Computed values

SnSeCNF (space group Pnma)
functional: optPBE-vdW
electron band mass: 0.69 m0